First-principles data

G₀W₀@r²SCAN run on cinnabar (HgS) finished: calculated excess of the least direct gap over the band gap by G0W0, before the exciton = 0.03 eV
G₀W₀@r²SCAN run on F₅HfTl in P2₁/c finished: calculated excess of the least direct gap over the band gap by G0W0, before the exciton = 0.08 eV
G₀W₀@r²SCAN run on TiSnO4 in Cmmm finished: calculated excess of the least direct gap over the band gap by G0W0, before the exciton = 0.00 eV
G₀W₀@r²SCAN run on Li₆O₇Zr₂ in C2/c finished: calculated excess of the least direct gap over the band gap by G0W0, before the exciton = 0.05 eV
G₀W₀@r²SCAN run on F₇KO₄Re₂ in P2/c finished: calculated excess of the least direct gap over the band gap by G0W0, before the exciton = 0.00 eV
G₀W₀@r²SCAN run on cubic MoNa₂O₄ finished: calculated excess of the least direct gap over the band gap by G0W0, before the exciton = 0.04 eV
G₀W₀@r²SCAN run on BaLa2ZnO5 in I4/mcm finished: calculated excess of the least direct gap over the band gap by G0W0, before the exciton = 0.25 eV
G₀W₀@r²SCAN run on BCu₂InSe₄ in I4̄ finished: calculated excess of the least direct gap over the band gap by G0W0, before the exciton = 0.00 eV
G₀W₀@r²SCAN run on alpha-GeO₈P₂Sr finished: calculated excess of the least direct gap over the band gap by G0W0, before the exciton = 0.17 eV
G₀W₀@r²SCAN run on CdAs2O6 in P-31m finished: calculated excess of the least direct gap over the band gap by G0W0, before the exciton = 0.47 eV
G₀W₀@r²SCAN run on Cs2GaF5 in P4/mmm finished: calculated excess of the least direct gap over the band gap by G0W0, before the exciton = 0.19 eV
G₀W₀@r²SCAN run on ordered MoTe₁.₅Se₀.₅ in P2₁/m finished: calculated excess of the least direct gap over the band gap by G0W0, before the exciton = 0.18 eV
G₀W₀@r²SCAN run on InAl4Sb5 in Imm2 finished: calculated excess of the least direct gap over the band gap by G0W0, before the exciton = 0.05 eV
G₀W₀@r²SCAN run on cubic AlAs finished: calculated excess of the least direct gap over the band gap by G0W0, before the exciton = 0.81 eV
G₀W₀@r²SCAN run on Al₂O₆Sr₃ in I4/mmm finished: calculated excess of the least direct gap over the band gap by G0W0, before the exciton = 0.20 eV
G₀W₀@r²SCAN run on Cu₃Sb₄Tm₃ in I4̄3d (remark: 4f levels left out) finished: calculated excess of the least direct gap over the band gap by G0W0, before the exciton = 0.04 eV